Calculated properties

## bare W(110), reaction Y(MeCp)3 → C18H20Y* + H* (by C-H scission; Y(MeCp)3 = tris(methylcyclopentadienyl)yttrium), 1.13 nm² cell
optB88-vdW//r²SCAN+rVV10 results
remark: r2SCAN+rVV10 missed its lab check on barriers; crowded by its periodic images; the adsorbed molecule has a nearly broken bond
activation barrier from the adsorbed state: 0.20 eV

## monoclinic HfO2(-111) hydroxylated to 2.3 OH/nm² at terminal sites and 2.3 OH/nm² at bridging sites, reaction O-[C3H9Si]* + HfCl4 → O-HfCl3* + [C3H9Si]Cl at a full inhibitor layer of (dimethylamino)trimethylsilane (bound by SiMe3(NMe2) + H* → SiC3H9* + C2H7N; 3.1 per nm²), less one molecule per cell,, 10 Pa gas pressure, 1.31 nm² cell
transition-state theory on optB88-vdW//r²SCAN+rVV10 results
remark: not checked against measurements; the reference layer relaxed to a lower form; with estimated vibrations
log10 of the net turnover frequency in s⁻¹ at 150 °C, neglecting competing reactions: -3.4
log10 of the net turnover frequency in s⁻¹ at 250 °C, neglecting competing reactions: -0.3
log10 of the net turnover frequency in s⁻¹ at 350 °C, neglecting competing reactions: 1.9

## TiN(111), with a full layer of O in the places of the next N, and H on one O in three, carrying the product of O-H* + Mo(MeCp)(CO)2(NO) → O-Mo(CO)2(NO)* + MeCpH, H2 adsorbed, 0.93 nm² of surface per supercell
rev-vdW-DF2//r²SCAN+rVV10 results
remark: not checked against measurements
energy change on adsorption of the intact molecule (negative if bound): -0.11 eV

## OCH3-functionalized α-cristobalite SiO2(101) (4.9 groups nm⁻²), reaction OMe* + MoOCl4 → MoOCl4(OMe)* (bound by one of its O in the place of that OMe), 1.63 nm² of surface per supercell
rev-vdW-DF2//r²SCAN+rVV10 results
remark: not checked against measurements
reaction energy to the adsorbed products, relative to the separated reactants: -0.38 eV

## Cu(111) (clean surface), bis(ethylcyclopentadienyl)ruthenium adsorbed on a full inhibitor layer of 1-hexene (bound by BuCHCH2 → C6H11* + ½ H2; 2.7 per nm²), 1.48 nm² of surface per supercell
rev-vdW-DF2//r²SCAN+rVV10 results
remark: not checked against measurements
energy change on adsorption of the intact molecule (negative if bound): -0.77 eV

## Ru(0001) (clean surface), bis(ethylcyclopentadienyl)ruthenium adsorbed on a full inhibitor layer of chlorotrimethylsilane (bound by SiMe3Cl → SiC3H8Cl* + ½ H2; 2.5 per nm²), less one molecule per cell,, 1.57 nm² of surface per supercell
optB88-vdW//r²SCAN+rVV10 results
remark: not checked against measurements; a better pose may have been missed; includes a rearrangement of the surface; the inhibitors move aside, over an unknown barrier
energy change on adsorption of the intact molecule (negative if bound): -0.65 eV